First-principles data

According to hybrid DFT (HSE06), a neutral As-on-P antisite (next to 4 B) in AlAsB₂P₂ (space group P2₁) (vs. pure elements, 48 atoms/cell) (remark: doubtful: it includes the strain energy of another functional's geometry) has an energy of formation of 0.3 eV.

At the BEEF-vdW level, the (010) surface of Ca2NiCuSn4 (space group Amm2) (4.4 Å film) shows a D(E) averaged from about 0.2 eV below to about 0.2 eV above E_F of 0.559 states/eV per atom.

According to SCAN+rVV10, tin ditelluride (SnTe₂) (space group R-3m) has a D(E) averaged from about 0.2 eV below to about 0.2 eV above E_F of 0.466 states/eV per atom.

At the PET-MAD-S 1.6 (machine-learned potential) level, As₃Ga₂In₈PSb₆ (space group Pm) shows an enthalpy of formation of -0.3 eV/atom.

At the DFT-PBEsol level, the (10-10) surface of CdCo₂F₆ (space group P-31m) (17.9 Å thick) (remark: doubtful: the cells may be in different spin or electronic states, so their differences needn't come from the stated change) shows a γ_surf of 0.7 J/m².

According to SevenNet-0 (machine-learned potential), Bi substituting for Mg in MgMoN2 (space group P63/mmc) (1 in 8) has a substitution energy E_sub of 5.3 eV.

At the OFR2 level, Y replacing Ta in SSe₇Sn₃Ta (space group P3m1) (on 1 of 4 sublattice sites) (remark: doubtful: it includes the strain energy of another functional's geometry) shows a substitution energy E_sub of -3.1 eV.

According to hybrid DFT (HSE06), the (100) surface of Mg₃Pb₄Se₇ (space group C2/m) (8.3 Å thick) has a VBM depth below vacuum of 5.4 eV.

According to DFT (r2SCAN), K replacing La (next to 2 Ge and 1 In) in GeInLa₄ (space group P2₁/m) (on 1 of 16 sublattice sites) has a unit cell dimension a of 6.039 Å, a cell parameter along the b axis of 7.189 Å, a c of 9.028 Å, an average bond length at the dopant site (3 nearest neighbors) of 3.256 Å and a volumetric strain based on volume per atom of 1.187 %.

At the hybrid DFT (HSE06) level, the (110) surface of CoCu₃Sc₄ (space group P4/mmm) (6.7 Å thick) shows a D(E) averaged from about 0.2 eV below to about 0.2 eV above E_F of 0.572 states/eV per atom, a spin polarisation of the electronic states near the Fermi level of 0.78 % and a maximum site-projected spin moment of 1.627 μ_B.

At the rMS-RPBEl level, hexagonal zirconium(II) oxide (space group P-62m) shows a D(E) averaged from about 0.4 eV below to about 0.4 eV above E_F of 0.068 states/eV per atom.

According to HSEsol, a (110) thin film of Mo₄Nb₄W₃ (roughly 9 angstroms thick, using the ordered phase's crystallographic axes) has a workfunction of 4.3 eV.

At the r2SCAN+D4 level, As replacing P (site 1 of 2) in La₄P₂SbSe (space group P2/m) (on 1 of 8 sublattice sites) shows a D(E) averaged from about 0.4 eV below to about 0.4 eV above E_F of 0.302 states/eV per atom.

At the DFT (r2SCAN) level, the (001) surface of GeTaTi (space group I4/mmm) (21.2 Å thick) shows a D(E) averaged from about 0.2 eV below to about 0.2 eV above E_F of 0.604 states/eV per atom.

At the DFT (r2SCAN) level, BaSrBiAt (space group R3m) shows a theoretical E_g of 1.3 eV.

According to DFT (LDA), the (10-10) surface of lithium selenoindate (LiInSe₂) (space group R-3m) (7.9 Å thick) has a workfunction of 5.4 eV.

At the DFT-PBEsol level, GaRhU (space group P-62m) shows a D(E) averaged from about 0.4 eV below to about 0.4 eV above E_F of 1.669 states/eV per atom, a spin polarisation of the electronic states near the Fermi level of 53.48 % and a maximum site-projected spin moment of 1.544 μ_B.

At the SevenNet-0 (machine-learned potential) level, a neutral O vacancy defect (next to 1 Pd) in GdKO₃Pd (space group C2/m) (vs. pure elements, 36 atoms/cell) shows an energy of formation of 2.7 eV.

According to hybrid DFT (HSE06), SbSc₅Se₅ (space group C2/m) has a D(E) averaged from about 0.4 eV below to about 0.4 eV above E_F of 0.302 states/eV per atom.

According to DFT (r2SCAN), ScZn2 (space group P63/mmc) has a volume of 17 A^3/atom.

According to r2SCAN+SOC, Pt₂Ta (space group Immm) has a D(E) averaged from about 0.4 eV below to about 0.4 eV above E_F of 0.505 states/eV per atom.

At the MS-B86bl level, a neutral Mo-on-Hf antisite (9-fold site) in Hf₂MoSi₂Ta (space group Pmc2₁) (supercell size: 24 atoms) shows a D(E) averaged from about 0.4 eV below to about 0.4 eV above E_F of 0.372 states/eV per atom.

According to PET-OMat-S (machine-learned potential), the (11-20) surface of Cl₆NaTl₂Y (space group R-3) (15.0 Å thick) has a γ_surf of 0.2 J/m².

According to DFT-PBEsol, Al₄As₂InP₃ (space group Imm2) has a volume of 22 A^3/atom.